Calculated properties

With DFT-r2SCAN, we obtain for ThNa2P2 (space group P-3m1) (remark: without LO-TO splitting) a maximum zone-center phonon frequency (no LO-TO splitting) of 268 1/cm.
Calculations on CoHf2 (space group I4/mcm) with DFT-r2SCAN (remark: without LO-TO splitting) yield a maximum zone-center phonon frequency (no LO-TO splitting) of 231 1/cm.
Calculations on Ti3InN (space group Pm-3m) (+4.5% uniaxial strain along [001], other dimensions held) with SG4 (remark: without LO-TO splitting) yield a maximum zone-center phonon frequency (no LO-TO splitting) of 579 1/cm.
With DFT-PBEsol, we obtain for HgCd2Se3 (space group P-4m2) (remark: without LO-TO splitting) a maximum zone-center phonon frequency (no LO-TO splitting) of 189 1/cm.